Calculated properties

tetragonal intermetallic La$_2$Zn$_4$GaAl$_3$ [No. 115] was studied in r2SCAN meta-GGA, where its La-5d N(E$_F$) per eV per La atom equals 0.61, its La-4f N(E$_F$) per eV per La atom equals 0.074, its Zn-3d N(E$_F$) per eV per Zn atom equals 0.012, its Ga-4s N(E$_F$) per eV per Ga atom equals 0.036, its Ga-4p N(E$_F$) per eV per Ga atom equals 0.25 and its Al-3p N(E$_F$) per eV per Al atom equals 0.29.
Within r2SCAN meta-GGA, tetragonal intermetallic Mg$_2$IrAg [No. 123] is found to have a N(E$_F$) including spin-orbit coupling of 0.30 per eV per atom.
Within r2SCAN+rVV10, Rb3DyHo2S6 [C2/m] is found to have a volume of 27 Å³/atom.
Within r2SCAN meta-GGA, tetragonal strontium indium germanide (Sr$_5$InGe$_2$) [No. 140] is found to have a rigidity modulus of 19.8 GPa, an E of 48.6 GPa, a Poisson's ratio ν of 0.23, a ρ$_{calc}$ of 4.10 g/cm^3, a K of 29.5 GPa and a universal anisotropy factor A$_U$ of 0.27.
Within r2SCAN+rVV10, monoclinic thallium cerium neptunium selenide (Tl$_2$CeNp$_2$Se$_6$) [No. 12] is found to have an EFG V$_{zz}$ (Tl) of -5.10 ×10²¹ V/m² and a Tl quadrupolar asymmetry parameter η$_Q$ of 0.02.
Fe3Ir [Fm-3m] was studied in r2SCAN meta-GGA, where its Fe-3d N(E$_F$) per eV per Fe atom equals 0.24 and its Ir-5d N(E$_F$) per eV per Ir atom equals 0.20.
Within r2SCAN + spin-orbit coupling, Sc3Fe7Cu2 [R-3m] is found to have a m$_L$(Cu) with spins along the c direction of 0.011 μ_B and an orbital magnetic moment of copper with spins along the a axis of 0.012 μ_B.
tetragonal intermetallic NbNi$_4$Zn$_5$ [No. 123] was studied in r2SCAN meta-GGA, where its Nb-4d N(E$_F$) per eV per Nb atom equals 0.91, its Ni-3d N(E$_F$) per eV per Ni atom equals 0.68 and its Zn-3d N(E$_F$) per eV per Zn atom equals 0.013.
Within r2SCAN+U, CoCrV4O12 [P1] is found to have a Co 3d electron count per atom (filled states) of 7.1, an occupied Co 3d band centre relative to the VBM of -4.03 eV, a Cr 3d electron count per atom (filled states) of 4.0, an occupied Cr 3d band centre relative to the VBM of -3.66 eV, a V 3d electron count per atom (filled states) of 2.9 and an occupied V 3d band centre relative to the VBM of -5.43 eV.
orthorhombic intermetallic La$_2$In$_5$Sn [No. 55] was studied in r2SCAN meta-GGA, where its ε″ (interband, 0.5 eV) equals 86, its ε″ (interband, 0.75 eV) equals 37, its ε″ (interband, 1 eV) equals 34, its ε″ (interband, 1.25 eV) equals 34, its ε″ (interband, 1.5 eV) equals 35 and its ε″ (interband, 2 eV) equals 21.
triclinic rhodium niobium sulfide (RhNb$_3$S$_6$) [No. 2] was studied in r2SCAN meta-GGA, where its percentage of solar radiation absorbed by an opaque slab equals 54 %, its light transmittance τ$_v$ of a 10 nm layer equals 37 %, its width of the hyperbolic frequency range equals 0.00 eV and its interband ε$_2$ averaged over 800–2500 nm equals 27.
Within r2SCAN shifted to the HSE06 gap, Tl2TiF6 [P-3m1] is found to have a n$_{⊥c}$ (λ = 589 nm) of 1.84 and a refractive index along the c axis at 589 nm of 1.81.
triclinic C$_{17}$H$_{17}$ClN$_2$O [No. 2] was studied in r2SCAN+rVV10, where its m$_e$* at 13° from [111] equals 5.3 m₀, its m$_e$* at 29° from [10$\bar{1}$] equals 10 m₀ and its m$_e$* at 23° from [1$\bar{1}$0] equals 32 m₀.
rhombohedral potassium actinium protactinium sulfide (K$_3$Ac$_3$PaS$_8$) [No. 166] was studied in r2SCAN+rVV10, where its E$_{VBM}$ − E$_{VBM}$(opposite spin) equals 2.40 eV and its absolute difference between majority- and minority-spin CBM energies equals 0.08 eV.
Within r2SCAN meta-GGA, orthorhombic intermetallic YFeIn$_4$ [No. 63] is found to have an In 5p electron count per atom (filled states) of 2.1 and a normalized first moment of the occupied In 5p projected density of states about E$_F$ of -3.28 eV.
Within r2SCAN meta-GGA, hexagonal intermetallic Mg$_6$AgAl$_2$ [No. 189] is found to have a closest Mg–Ag contact distance of 2.79 Å and a closest Mg–Al contact distance of 2.90 Å.
triclinic lithium vanadium tungsten oxide (Li$_2$VWO$_6$) [No. 1] was studied in r2SCAN+U, where its E_above_hull equals 34 meV/atom and its ρ$_{calc}$ equals 5.79 g/cm^3.
orthorhombic manganese neptunium oxide (MnNpO$_4$) [No. 65] was studied in r2SCAN+U, where its calculated energy gap including spin-orbit interaction equals 0.00 eV.
monoclinic strontium calcium copper oxide (SrCa$_3$Cu$_2$O$_6$) [No. 8] was studied in r2SCAN meta-GGA, where its volume equals 13 Å³/atom.
rhombohedral intermetallic Sc$_2$Zr$_2$Rh$_3$ [No. 166] was studied in r2SCAN meta-GGA, where its EFG V$_{zz}$ (Sc) equals -3.58 ×10²¹ V/m², its Sc quadrupolar asymmetry parameter η$_Q$ equals 0.00, its absolute value of eQV_zz/h at the scandium nucleus equals 19.0 MHz, its Sc NQR frequency ν$_{NQR}$ (highest line) equals 4.08 MHz, its EFG V$_{zz}$ (Zr) equals 6.10 ×10²¹ V/m² and its Zr quadrupolar asymmetry parameter η$_Q$ equals 0.00.
Within r2SCAN+rVV10, trigonal intermetallic BaMgCdBi$_2$ [No. 156] is found to have an EFG V$_{zz}$ (Ba) of -1.15 ×10²¹ V/m², a Ba quadrupolar asymmetry parameter η$_Q$ of 0.00, an absolute value of eQV_zz/h at the barium nucleus of 6.55 MHz, a Ba NQR frequency ν$_{NQR}$ (highest line) of 3.27 MHz, an EFG V$_{zz}$ (Mg) of -0.13 ×10²¹ V/m² and a Mg quadrupolar asymmetry parameter η$_Q$ of 0.00.
Within r2SCAN+rVV10, MnH2C6O4S [No. 15] is found to have a ⟨V$_{Bader}$⟩(Mn) of 9.9 Å^3, a ⟨V$_{Bader}$⟩(H) of 6.7 Å^3, a ⟨V$_{Bader}$⟩(C) of 8.7 Å^3, a ⟨V$_{Bader}$⟩(O) of 14.4 Å^3 and a ⟨V$_{Bader}$⟩(S) of 27.7 Å^3.
Within r2SCAN meta-GGA, rhombohedral intermetallic La$_2$CoNi$_3$ [No. 166] is found to have an elastic stiffness constant C$_{11}$ of 127 GPa, an elastic stiffness constant C$_{12}$ of 70.5 GPa, an elastic stiffness constant C$_{13}$ of 77.5 GPa, an elastic stiffness constant C$_{33}$ of 139 GPa, an elastic stiffness constant C$_{44}$ of 19.0 GPa and an elastic stiffness constant C$_{14}$ of 0.8 GPa.
monoclinic intermetallic Y$_6$ScIn$_2$ [No. 12] was studied in r2SCAN meta-GGA, where its logarithmic volume derivative of the magnetic moment equals 0.12 and its K equals 50.1 GPa.
Within r2SCAN+rVV10, cubic barium rhodium antimonide (BaRhSb) [No. 198] is found to have a rigidity modulus of 19.3 GPa, an E of 52.6 GPa, a Poisson's ratio ν of 0.36, a ρ$_{calc}$ of 6.98 g/cm^3, a K of 64.6 GPa and a universal anisotropy factor A$_U$ of 0.10.
Within r2SCAN+rVV10, monoclinic Al$_2$Te$_2$IBr [No. 8] is found to have a volume of 36 Å³/atom.
tetragonal intermetallic Mg$_2$GaSn [No. 123] was studied in r2SCAN meta-GGA, where its wavelength of the dip in R(λ) equals 720 nm and its reflectance at the dip equals 62 %.
Sc3Au4In [P4/mmm] was studied in r2SCAN meta-GGA, where its Sc-3d N(E$_F$) per eV per Sc atom equals 0.76, its Au-5d N(E$_F$) per eV per Au atom equals 0.080, its In-5s N(E$_F$) per eV per In atom equals 0.028 and its In-5p N(E$_F$) per eV per In atom equals 0.41.
Within r2SCAN meta-GGA, orthorhombic gadolinium ruthenium boride (Gd$_2$RuB$_6$) [No. 55] is found to have a Gd-5d N(E$_F$) per eV per Gd atom of 0.11, a Gd-4f N(E$_F$) per eV per Gd atom of 0.009, a Ru-4d N(E$_F$) per eV per Ru atom of 0.13 and a B-2p N(E$_F$) per eV per B atom of 0.032.
Within r2SCAN+rVV10, CsCrP2SeS6 [C2] is found to have a formation energy of -0.7 eV/atom.
hexagonal calcium nickel germanide (CaNi$_3$Ge$_2$) [No. 191] was studied in r2SCAN meta-GGA, where its formation energy equals -0.4 eV/atom.
triclinic C$_7$H$_7$KO$_6$S [No. 2] was studied in r2SCAN+rVV10, where its ⟨V$_{Bader}$⟩(K) equals 19.9 Å^3, its ⟨V$_{Bader}$⟩(H) equals 4.1 Å^3, its ⟨V$_{Bader}$⟩(C) equals 9.4 Å^3, its ⟨V$_{Bader}$⟩(O) equals 17.7 Å^3 and its ⟨V$_{Bader}$⟩(S) equals 5.1 Å^3.